Calculated properties

La3Cd2I (P4/mmm) / DFT-PBE / largest atomic moment: 0.05 μB / magnetisation: 0.01 T / size of the spin polarisation at Fermi level: 2 % / lead of parallel spins over the best other order: 1 meV per magnetic atom
protactinium(IV) chloride (I41/amd) / r2SCAN+rVV10 / largest atomic moment: 0.92 μB / magnetisation: 0.00 T / lead of parallel spins over the best other order: -3 meV per magnetic atom